Relaxed structures from a DFT study of interstitial Cu at the Sb core of the 30° Shockley partial in GaSb (F-43m)

They can include metastable forms and reference structures, such as a clean host or a free molecule. Learned potentials proposed many of the starting structures, and made any amorphous part.

The defect in the dipole's cell (CuGa288Sb288, net moment 1 μB), relaxed in r2SCAN:
577
Lattice="23.1983 -21.2788 1.0439 21.9976 21.2788 -0.9209 0 0 17.3492" pbc="T T T"
Sb 13.517 10.182 -0.392
Ga 16.046 11.055 -0.251
Ga 31.076 11.072 -0.309
Sb 18.608 6.639 -0.2
Sb 26.132 6.624 -0.164
Ga 21.12 7.514 -0.164
Ga 28.626 7.506 -0.221
Sb 21.091 10.17 -0.176
Sb 28.594 10.158 -0.224
Ga 23.598 11.051 -0.169
Sb 16.071 13.719 -0.22
Ga 26.102 14.597 -0.158
Ga 18.685 3.984 -0.124
Ga 26.203 3.972 -0.107
Sb 23.601 13.709 -0.13
Ga 18.595 14.596 -0.143
Sb 18.659 17.254 -0.054
Sb 26.141 17.255 -0.077
Ga 23.829 0.432 0.048
Ga 21.182 18.153 -0.024
Sb 13.938 -0.462 0.11
Ga 16.409 0.423 0.058
Ga 14.014 -3.124 0.295
Ga 29.063 -3.095 0.261
Sb 34.227 -3.876 0.431
Ga 11.605 -6.798 0.513
Ga 34.21 -6.562 0.532
Sb 11.601 -4.181 0.528
Sb 9.079 -7.575 0.65
Ga 6.633 -3.105 0.792
Ga 36.773 -3.036 0.928
Sb 6.704 -0.428 0.995
Ga 4.25 0.466 1.06
Sb 44.592 -0.459 1.183
Ga 42.117 0.446 1.247
Sb 4.575 3.116 1.301
Sb 36.933 -0.391 1.407
Ga 7.13 3.981 1.428
Sb 7.183 6.645 1.47
Ga 37.317 4.054 1.622
Sb 37.355 6.692 1.658
Ga 9.716 7.499 1.688
Ga 12.257 11.1 1.75
Sb 12.374 3.038 1.847
Sb 34.831 3.219 1.825
Ga 32.362 7.564 1.799
Sb 32.342 10.203 1.829
Sb 14.814 6.634 1.862
Sb 29.888 6.635 1.937
Sb 17.313 10.177 1.932
Ga 14.877 3.975 1.965
Ga 29.948 3.979 2.004
Sb 22.376 6.624 2.014
Ga 17.333 7.519 1.954
Ga 24.877 7.504 2.006
Sb 24.843 10.157 1.996
Ga 27.341 11.035 1.954
Ga 19.83 11.055 1.989
Sb 19.842 13.712 2.029
Sb 27.33 13.685 1.993
Ga 22.354 14.598 2.049
Sb 32.518 -0.436 2.129
Sb 19.948 3.09 2.068
Sb 27.464 3.088 2.064
Ga 22.449 3.971 2.077
Sb 22.404 17.255 2.138
Ga 24.912 18.155 2.117
Sb 25.131 -0.454 2.206
Ga 20.089 0.44 2.232
Ga 27.622 0.435 2.164
Ga 22.765 -17.266 2.348
Sb 10.308 -0.691 2.317
Sb 17.601 -0.453 2.277
Ga 12.682 0.416 2.276
Sb 20.262 -18.167 2.381
Sb 22.831 -14.611 2.427
Ga 25.341 -13.723 2.438
Ga 22.828 -6.64 2.435
Sb 22.768 -3.987 2.365
Ga 17.746 -3.105 2.392
Ga 25.27 -3.106 2.37
Ga 17.847 -13.707 2.493
Sb 17.852 -11.058 2.518
Sb 25.367 -11.066 2.468
Ga 20.35 -10.175 2.47
Ga 27.882 -10.186 2.514
Sb 20.328 -7.523 2.452
Sb 27.876 -7.527 2.488
Ga 15.31 -6.655 2.531
Sb 15.261 -4 2.469
Sb 30.351 -3.979 2.473
Ga 32.861 -3.053 2.527
Ga 30.391 -6.638 2.57
Sb 32.943 -11.098 2.676
Ga 12.851 -10.223 2.659
Sb 12.836 -7.582 2.693
Sb 35.477 -7.5 2.736
Ga 10.333 -3.279 2.693
Ga 34.808 0.706 2.659
Ga 7.823 -6.717 2.841
Sb 7.836 -4.078 2.911
Ga 38.011 -6.653 2.981
Sb 38.065 -3.992 3.07
Ga 40.614 -3.127 3.168
Sb 3.044 -0.455 3.224
Ga 8.084 0.445 3.15
Ga 0.572 0.454 3.286
Sb 40.887 -0.473 3.401
Ga 38.421 0.392 3.504
Sb 8.432 3.069 3.571
Sb 38.539 3.083 3.732
Ga 36.112 7.557 3.845
Ga 10.999 3.892 3.925
Sb 10.996 6.58 3.888
Sb 13.518 10.184 3.947
Ga 33.626 4.17 3.985
Sb 33.59 6.777 3.98
Ga 13.517 7.506 4.002
Ga 31.094 11.049 4.026
Sb 18.601 6.631 4.139
Ga 28.636 7.515 4.112
Sb 28.599 10.164 4.112
Ga 16.042 11.064 4.089
Sb 16.061 13.729 4.122
Sb 16.163 3.081 4.168
Sb 31.209 3.091 4.156
Ga 18.672 3.975 4.216
Ga 26.207 3.969 4.229
Sb 26.142 6.623 4.17
Ga 21.113 7.509 4.175
Sb 21.088 10.165 4.16
Ga 23.595 11.048 4.168
Sb 23.601 13.705 4.206
Ga 18.585 14.598 4.201
Ga 26.104 14.592 4.178
Ga 31.276 0.41 4.308
Sb 23.716 3.086 4.255
Sb 18.639 17.255 4.298
Sb 26.146 17.25 4.259
Ga 21.159 18.153 4.32
Sb 21.39 -0.451 4.387
Sb 28.806 -0.455 4.387
Ga 16.309 0.434 4.431
Ga 23.877 0.435 4.367
Sb 23.999 -18.161 4.508
Ga 26.522 -17.259 4.521
Ga 21.507 -3.103 4.523
Sb 13.814 -0.48 4.529
Ga 19.02 -17.272 4.569
Sb 19.082 -14.615 4.642
Sb 26.592 -14.603 4.609
Ga 21.581 -13.724 4.604
Sb 21.598 -11.067 4.635
Ga 24.103 -10.182 4.633
Sb 24.087 -7.527 4.613
Ga 19.075 -6.645 4.623
Ga 26.597 -6.65 4.64
Sb 19.016 -3.993 4.556
Sb 26.543 -3.995 4.561
Ga 14.01 -3.131 4.645
Ga 29.048 -3.099 4.603
Ga 29.117 -13.727 4.674
Sb 29.156 -11.061 4.695
Ga 16.604 -10.18 4.697
Sb 16.582 -7.531 4.684
Sb 14.12 -11.089 4.794
Ga 31.681 -10.178 4.817
Sb 31.697 -7.501 4.763
Sb 34.245 -3.879 4.765
Ga 11.564 -6.69 4.869
Ga 34.217 -6.564 4.865
Sb 11.543 -4.037 4.893
Sb 9.077 -7.584 4.986
Ga 6.654 -3.148 5.122
Ga 36.815 -3.08 5.244
Ga 34.897 0.7 5.172
Sb 6.827 -0.479 5.292
Ga 4.353 0.456 5.374
Sb 44.506 -0.457 5.557
Ga 42.029 0.448 5.636
Sb 4.581 3.114 5.635
Sb 37.18 -0.462 5.69
Ga 7.121 3.996 5.708
Sb 7.184 6.656 5.805
Ga 37.343 4.058 5.916
Sb 37.365 6.693 5.99
Ga 9.718 7.507 6.013
Sb 34.873 3.197 6.074
Ga 12.255 11.104 6.086
Sb 12.323 3.024 6.176
Sb 14.8 6.619 6.2
Ga 32.355 7.571 6.185
Sb 32.342 10.205 6.189
Ga 14.849 3.952 6.292
Ga 29.94 3.983 6.304
Sb 22.38 6.625 6.348
Sb 29.882 6.637 6.277
Ga 17.322 7.508 6.291
Ga 24.881 7.503 6.338
Sb 17.309 10.169 6.266
Sb 24.843 10.155 6.331
Ga 19.827 11.046 6.325
Ga 27.342 11.031 6.293
Sb 27.327 13.681 6.333
Sb 32.745 -0.378 6.41
Sb 19.955 3.091 6.401
Sb 27.458 3.087 6.405
Ga 22.453 3.972 6.413
Sb 19.843 13.704 6.362
Ga 22.354 14.593 6.382
Ga 24.909 18.154 6.444
Ga 20.135 0.442 6.537
Ga 27.575 0.434 6.546
Sb 22.404 17.25 6.467
Sb 17.66 -0.459 6.56
Sb 25.098 -0.458 6.57
Sb 20.246 -18.165 6.724
Ga 22.754 -17.264 6.688
Sb 22.767 -3.99 6.706
Ga 17.763 -3.111 6.719
Ga 25.267 -3.109 6.71
Ga 12.561 0.411 6.728
Sb 22.824 -14.608 6.767
Ga 17.854 -13.705 6.824
Ga 25.334 -13.715 6.777
Sb 25.367 -11.058 6.805
Ga 20.352 -10.176 6.81
Sb 20.327 -7.524 6.795
Sb 27.885 -7.516 6.823
Ga 22.827 -6.643 6.776
Sb 15.283 -4.016 6.798
Sb 30.374 -3.955 6.803
Ga 32.889 -3.013 6.848
Sb 17.855 -11.056 6.857
Ga 27.884 -10.177 6.852
Ga 15.326 -6.669 6.861
Ga 30.404 -6.619 6.901
Sb 32.941 -11.093 7.014
Ga 12.857 -10.243 6.972
Sb 12.853 -7.609 6.975
Sb 35.471 -7.497 7.078
Ga 10.308 -3.27 7.138
Ga 7.822 -6.73 7.177
Ga 38.002 -6.647 7.332
Sb 7.818 -4.091 7.269
Sb 38.043 -3.984 7.438
Ga 40.587 -3.114 7.519
Sb 3.068 -0.454 7.51
Ga 7.926 0.474 7.53
Ga 0.603 0.458 7.582
Sb 10.284 -0.673 7.725
Sb 40.762 -0.451 7.798
Ga 38.276 0.483 7.943
Sb 8.387 3.09 7.886
Sb 38.508 3.142 8.085
Sb 10.982 6.588 8.22
Ga 36.113 7.552 8.183
Ga 10.972 3.901 8.252
Ga 33.642 4.005 8.298
Sb 33.627 6.662 8.306
Ga 13.508 7.506 8.334
Sb 13.517 10.184 8.281
Ga 16.044 11.056 8.423
Ga 31.078 11.062 8.365
Sb 16.174 3.087 8.494
Sb 31.175 3.119 8.483
Ga 18.677 3.985 8.545
Sb 18.609 6.638 8.473
Sb 26.132 6.624 8.51
Ga 21.12 7.513 8.51
Ga 28.627 7.503 8.453
Sb 21.089 10.168 8.498
Sb 28.595 10.154 8.45
Ga 23.596 11.047 8.505
Sb 16.069 13.719 8.454
Sb 23.594 13.703 8.545
Ga 18.593 14.596 8.532
Ga 26.095 14.587 8.515
Ga 31.403 0.476 8.553
Sb 23.715 3.084 8.594
Ga 26.206 3.972 8.567
Sb 26.119 17.243 8.595
Sb 18.654 17.253 8.622
Sb 21.355 -0.453 8.741
Sb 28.91 -0.447 8.686
Ga 16.463 0.447 8.723
Ga 23.839 0.431 8.722
Ga 21.174 18.153 8.653
Sb 24 -18.159 8.84
Sb 14.017 -0.483 8.79
Ga 19.014 -17.267 8.914
Ga 26.52 -17.258 8.85
Sb 26.593 -14.602 8.94
Ga 21.577 -13.722 8.945
Sb 19.012 -3.993 8.897
Sb 26.553 -3.985 8.897
Ga 21.503 -3.104 8.863
Ga 29.063 -3.096 8.935
Sb 19.076 -14.609 8.983
Ga 29.117 -13.725 9.008
Sb 21.601 -11.065 8.974
Sb 29.153 -11.06 9.033
Ga 16.597 -10.189 9.038
Ga 24.106 -10.178 8.972
Sb 16.574 -7.538 9.029
Sb 24.095 -7.523 8.951
Ga 19.067 -6.647 8.964
Ga 26.605 -6.641 8.976
Ga 14.039 -3.146 8.971
Sb 14.104 -11.082 9.137
Sb 31.689 -7.494 9.101
Sb 34.226 -3.874 9.106
Ga 31.676 -10.169 9.15
Ga 11.614 -6.832 9.179
Ga 34.209 -6.559 9.205
Sb 11.63 -4.218 9.182
Sb 9.082 -7.586 9.32
Ga 6.607 -3.133 9.455
Ga 36.773 -3.035 9.603
Sb 6.646 -0.456 9.639
Ga 4.208 0.48 9.732
Sb 44.575 -0.459 9.869
Ga 42.105 0.447 9.928
Sb 4.558 3.123 9.975
Ga 7.112 3.993 10.041
Sb 36.934 -0.39 10.083
Sb 7.174 6.656 10.145
Ga 37.318 4.052 10.3
Sb 37.356 6.689 10.338
Ga 9.706 7.522 10.339
Ga 12.256 11.103 10.421
Sb 12.359 3.055 10.477
Sb 34.832 3.219 10.501
Sb 14.816 6.641 10.527
Ga 32.362 7.563 10.474
Sb 32.344 10.201 10.505
Ga 14.868 3.983 10.615
Sb 29.888 6.634 10.613
Ga 17.335 7.521 10.626
Sb 17.314 10.179 10.606
Ga 27.345 11.038 10.627
Sb 10.369 -0.675 10.669
Sb 19.952 3.092 10.735
Sb 27.465 3.088 10.74
Ga 22.451 3.973 10.748
Ga 29.949 3.979 10.68
Sb 22.379 6.627 10.688
Ga 24.88 7.506 10.68
Sb 24.846 10.159 10.67
Ga 19.831 11.055 10.664
Sb 19.842 13.713 10.704
Sb 27.335 13.689 10.663
Ga 22.353 14.597 10.724
Sb 32.518 -0.435 10.805
Ga 27.623 0.434 10.841
Sb 22.4 17.253 10.813
Ga 24.905 18.152 10.79
Sb 17.628 -0.452 10.944
Sb 25.132 -0.455 10.885
Ga 12.733 0.446 10.89
Ga 20.11 0.442 10.904
Ga 22.755 -17.263 11.021
Sb 22.771 -3.987 11.043
Ga 25.273 -3.106 11.046
Sb 20.254 -18.166 11.056
Sb 22.827 -14.609 11.103
Ga 25.336 -13.72 11.112
Sb 25.365 -11.063 11.144
Ga 20.351 -10.177 11.147
Sb 20.331 -7.524 11.13
Ga 22.831 -6.641 11.112
Sb 15.281 -4.009 11.145
Sb 30.351 -3.977 11.148
Ga 17.762 -3.106 11.062
Ga 17.848 -13.709 11.17
Sb 17.854 -11.059 11.196
Ga 27.878 -10.18 11.189
Sb 27.874 -7.522 11.163
Ga 15.32 -6.664 11.205
Ga 30.39 -6.636 11.245
Ga 32.861 -3.052 11.202
Sb 32.938 -11.082 11.346
Ga 12.855 -10.232 11.333
Ga 10.336 -3.263 11.28
Ga 34.808 0.706 11.336
Sb 12.845 -7.592 11.363
Sb 35.477 -7.497 11.41
Ga 7.831 -6.716 11.506
Sb 7.844 -4.074 11.565
Ga 38.01 -6.651 11.656
Sb 38.064 -3.99 11.746
Ga 8.124 0.442 11.687
Ga 40.613 -3.127 11.845
Sb 3.041 -0.458 11.902
Ga 0.569 0.455 11.965
Sb 40.883 -0.473 12.083
Ga 38.418 0.391 12.184
Sb 8.432 3.067 12.186
Sb 38.538 3.082 12.411
Ga 10.981 3.934 12.54
Sb 10.991 6.61 12.534
Ga 36.112 7.561 12.524
Sb 13.52 10.188 12.62
Ga 33.627 4.172 12.661
Sb 33.59 6.779 12.656
Ga 13.521 7.511 12.666
Ga 31.096 11.057 12.7
Sb 16.168 3.09 12.821
Sb 31.21 3.092 12.832
Sb 18.605 6.634 12.812
Sb 26.143 6.626 12.845
Ga 21.117 7.512 12.848
Ga 28.637 7.518 12.787
Sb 21.091 10.169 12.834
Sb 28.601 10.169 12.786
Ga 16.044 11.067 12.762
Ga 23.598 11.051 12.842
Sb 16.062 13.732 12.797
Ga 26.111 14.596 12.85
Sb 23.715 3.087 12.929
Ga 18.679 3.979 12.882
Ga 26.206 3.971 12.903
Sb 23.607 13.709 12.879
Ga 18.588 14.599 12.877
Sb 26.156 17.255 12.926
Ga 23.877 0.436 13.046
Ga 31.276 0.41 12.984
Sb 18.642 17.257 12.974
Ga 21.163 18.153 12.998
Sb 13.828 -0.464 13.141
Sb 28.806 -0.455 13.065
Sb 21.39 -0.449 13.069
Ga 16.323 0.444 13.082
Sb 23.986 -18.16 13.181
Ga 19.019 -17.272 13.247
Ga 26.504 -17.259 13.189
Sb 19.018 -3.991 13.234
Sb 26.543 -3.995 13.239
Ga 21.508 -3.101 13.2
Sb 19.082 -14.615 13.319
Sb 26.588 -14.603 13.282
Ga 21.581 -13.724 13.282
Ga 29.109 -13.717 13.342
Sb 21.598 -11.067 13.313
Ga 24.103 -10.181 13.31
Sb 24.088 -7.526 13.291
Ga 19.075 -6.643 13.299
Ga 26.597 -6.649 13.318
Ga 14.024 -3.117 13.305
Ga 29.049 -3.099 13.28
Sb 29.152 -11.055 13.37
Ga 16.604 -10.18 13.375
Sb 16.582 -7.53 13.365
Sb 31.696 -7.498 13.439
Sb 34.245 -3.879 13.44
Sb 14.119 -11.084 13.475
Ga 31.678 -10.174 13.492
Ga 11.561 -6.671 13.516
Ga 34.217 -6.564 13.54
Sb 11.547 -4.004 13.5
Sb 9.078 -7.573 13.659
Ga 6.667 -3.144 13.778
Ga 34.896 0.7 13.849
Ga 36.814 -3.081 13.92
Sb 6.914 -0.48 13.896
Ga 4.415 0.448 14.016
Sb 44.513 -0.457 14.238
Ga 42.033 0.448 14.315
Sb 4.572 3.109 14.293
Ga 7.103 3.987 14.313
Sb 37.177 -0.464 14.368
Sb 7.179 6.648 14.463
Ga 37.343 4.059 14.593
Sb 34.874 3.198 14.75
Sb 37.364 6.695 14.667
Ga 9.709 7.505 14.666
Sb 12.383 3.093 14.751
Ga 12.256 11.101 14.76
Sb 14.809 6.636 14.871
Ga 32.355 7.577 14.859
Sb 17.315 10.179 14.94
Sb 32.341 10.214 14.865
Ga 14.943 3.977 14.988
Ga 29.939 3.985 14.978
Sb 22.38 6.626 15.023
Sb 29.882 6.64 14.951
Ga 17.333 7.52 14.964
Ga 24.881 7.505 15.013
Sb 24.845 10.158 15.006
Ga 27.343 11.036 14.968
Ga 19.834 11.053 15
Sb 19.851 13.71 15.037
Sb 27.33 13.687 15.008
Sb 32.745 -0.378 15.086
Sb 19.951 3.092 15.073
Sb 27.457 3.089 15.08
Ga 22.451 3.973 15.087
Ga 22.362 14.599 15.057
Sb 22.419 17.256 15.141
Ga 24.928 18.16 15.119
Sb 17.633 -0.452 15.237
Sb 25.096 -0.457 15.249
Ga 20.116 0.442 15.213
Ga 27.573 0.435 15.223
Ga 12.528 0.372 15.307
Sb 20.247 -18.166 15.402
Ga 22.755 -17.265 15.368
Sb 22.826 -14.609 15.444
Sb 22.765 -3.988 15.384
Ga 17.751 -3.105 15.39
Ga 25.266 -3.108 15.387
Ga 17.854 -13.704 15.502
Ga 25.335 -13.715 15.452
Sb 17.854 -11.055 15.535
Sb 25.368 -11.058 15.482
Ga 20.351 -10.174 15.486
Ga 27.885 -10.178 15.53
Sb 20.326 -7.522 15.472
Sb 27.886 -7.517 15.501
Ga 15.317 -6.657 15.534
Ga 22.826 -6.641 15.453
Sb 15.268 -4.003 15.475
Sb 30.375 -3.956 15.48
Ga 32.889 -3.014 15.524
Ga 12.85 -10.217 15.644
Sb 12.836 -7.575 15.646
Ga 30.404 -6.621 15.579
Sb 32.941 -11.094 15.688
Sb 35.472 -7.499 15.753
Ga 10.321 -3.305 15.757
Ga 7.823 -6.718 15.853
Sb 7.819 -4.075 15.937
Cu 10.46 1.71 15.921
Ga 38.002 -6.648 16.007
Sb 38.045 -3.985 16.113
Ga 40.589 -3.115 16.195
Sb 3.12 -0.45 16.17
Ga 7.977 0.425 16.177
Ga 0.64 0.453 16.247
Sb 40.763 -0.452 16.473
Sb 8.332 3.108 16.523
Sb 10.329 -0.753 16.566
Ga 38.277 0.483 16.618
Sb 38.51 3.141 16.76
Ga 11.073 3.939 16.946
Sb 10.98 6.601 16.886
Ga 36.11 7.562 16.856
Ga 33.641 4.008 16.972
Sb 33.626 6.665 16.98
Ga 13.518 7.503 17.014
Ga 31.403 0.477 17.228
Sb 16.187 3.073 17.197
Sb 31.175 3.12 17.157
Sb 23.711 3.085 17.269
Sb 21.34 -0.451 17.417
Sb 28.911 -0.446 17.361
Sb 24.013 -18.162 17.515
Ga 26.534 -17.262 17.524
Ga 21.493 -3.102 17.538
Ga 19.017 -17.268 17.591
Sb 26.597 -14.606 17.613
Ga 21.579 -13.722 17.621
Sb 21.601 -11.065 17.649
Ga 24.106 -10.179 17.647
Sb 24.095 -7.523 17.626
Ga 19.059 -6.641 17.638
Sb 18.999 -3.987 17.572
Sb 26.553 -3.986 17.573
Sb 19.078 -14.61 17.659
Ga 29.123 -13.738 17.678
Sb 29.157 -11.07 17.708
Ga 16.592 -10.182 17.712
Sb 16.565 -7.53 17.702
Ga 26.605 -6.642 17.652
Sb 14.097 -11.068 17.808
Ga 31.679 -10.179 17.83
Sb 31.691 -7.501 17.778
